When Cs2ThSe3 (C2/m) is calculated with r2SCAN+rVV10, the reaction energy ΔE_rxn for decomposition releasing Se(s) is 3.43 eV per Se atom and the first-step mass loss due to Se release is 9.0 %.
We ran DFT-r2SCAN on BaCuScSe3 (Cmcm) and found that its reaction energy ΔE_rxn for decomposition releasing Se(s) is 1.16 eV per Se atom and its first-step mass loss due to Se release is 8.2 %.
When Cs2Cu2TiSe4 (P42/mcm) is calculated with DFT-r2SCAN, the reaction energy ΔE_rxn for decomposition releasing Se(s) is 1.24 eV per Se atom and the first-step mass loss due to Se release is 10.4 %.
When KSbSe2 (C2/c) is calculated with r2SCAN+rVV10, the reaction energy ΔE_rxn for decomposition releasing Se(s) is 0.60 eV per Se atom and the first-step mass loss due to Se release is 24.8 %.
When LuAgSe2 (P212121) is calculated with DFT-r2SCAN (remark: the crystal is unstable), the reaction energy ΔE_rxn for decomposition releasing Se(s) is 0.35 eV per Se atom.
When SrCuScSe3 (Cmcm) is calculated with r2SCAN+rVV10, the reaction energy ΔE_rxn for decomposition releasing Se(s) is 0.85 eV per Se atom and the first-step mass loss due to Se release is 9.1 %.
When AlGeSe (R-3m) is calculated with r2SCAN+rVV10 (remark: the crystal is unstable), the reaction energy ΔE_rxn for decomposition releasing Se(s) is 1.73 eV per Se atom.
We ran r2SCAN+rVV10 on InSbSe3 (Pnma) and found that its reaction energy ΔE_rxn for decomposition releasing Se(s) is 0.52 eV per Se atom and its first-step mass loss due to Se release is 25.0 %.
We ran r2SCAN+rVV10 on AgInP2Se6 (P-31c) and found that its reaction energy ΔE_rxn for decomposition releasing Se(s) is 0.28 eV per Se atom and its first-step mass loss due to Se release is 44.5 %.
When InAlSe3 (R3m) is calculated with r2SCAN+rVV10 (remark: the crystal is unstable), the reaction energy ΔE_rxn for decomposition releasing Se(s) is 0.58 eV per Se atom.
When Ba2YInSe5 (Cmc21) is calculated with r2SCAN+rVV10, the reaction energy ΔE_rxn for decomposition releasing Se(s) is 1.42 eV per Se atom and the first-step mass loss due to Se release is 13.6 %.
We ran r2SCAN+rVV10 on KCuSe (P63/mmc) (remark: the crystal is unstable) and found that its reaction energy ΔE_rxn for decomposition releasing Se(s) is 0.92 eV per Se atom.
We ran r2SCAN+rVV10 on NaLaSe2 (R-3m) and found that its reaction energy ΔE_rxn for decomposition releasing Se(s) is 3.15 eV per Se atom and its first-step mass loss due to Se release is 8.2 %.
We ran r2SCAN+rVV10 on CsInSe2 (I4/mcm) (remark: the crystal is unstable) and found that its reaction energy ΔE_rxn for decomposition releasing Se(s) is 1.32 eV per Se atom.
We ran r2SCAN+rVV10 on Cs2ZrSe3 (Cmcm) and found that its reaction energy ΔE_rxn for decomposition releasing Se(s) is 2.56 eV per Se atom and its first-step mass loss due to Se release is 6.6 %.
When CaZrSe2 (P63/mmc) is calculated with DFT-r2SCAN (remark: the crystal is unstable), the reaction energy ΔE_rxn for decomposition releasing Se(s) is 1.63 eV per Se atom.
When ordered Rb0.5Na0.5LuSe2 (R-3m) is calculated with r2SCAN+rVV10, the reaction energy ΔE_rxn for decomposition releasing Se(s) is 3.86 eV per Se atom and the first-step mass loss due to Se release is 20.4 %.
We ran DFT-r2SCAN on Cs2CuVSe4 (Fddd) and found that its reaction energy ΔE_rxn for decomposition releasing Se(s) is 1.06 eV per Se atom and its first-step mass loss due to Se release is 11.3 %.
We ran r2SCAN+rVV10 on ordered Mg0.25Cd0.75Se (I-42m) and found that its reaction energy ΔE_rxn for decomposition releasing Se(s) is 1.43 eV per Se atom and its first-step mass loss due to Se release is 35.0 %.